{"formula": "GeS2", "sg": "I-42d", "case": "interstitial Ge", "xc": "HSE06", "(2+/0) thermodynamic transition level above the valence band edge [eV]": 1.87, "(2+/0) thermodynamic transition level below the conduction band edge [eV]": 1.83, "(0/2-) thermodynamic transition level above the valence band edge [eV]": 2.75, "(0/2-) thermodynamic transition level below the conduction band edge [eV]": 0.95}
{"formula": "magnesium monoxide", "case": "F–Sc defect pair (F_O–Sc_Mg)", "xc": "r2SCAN", "lowest total energy found for defects 3.64 Å apart minus that of the nearest pair in the +2 charge state [eV]": -0.35, "lowest total energy found for defects 4.7 Å apart minus that of the nearest pair in the +2 charge state [eV]": -0.39}
{"formula": "Y2Cu2O5", "sg": "No. 62", "xc": "r2SCAN", "distance between the nearest copper and oxygen atoms [Å]": 1.83, "distance between the nearest yttrium and oxygen atoms [Å]": 2.26}
{"formula": "DyAu3Al7", "sg": "R-3c", "case": "(0001) surface, ending in Dy over 3 Al and, on the other side, ending in 3 Al over Au3Al", "xc": "r2SCAN", "average surface energy of the two slab faces [J m-2]": 1.64, "average of the principal surface stresses (mean of both faces, tension positive) [N/m]": 1.3}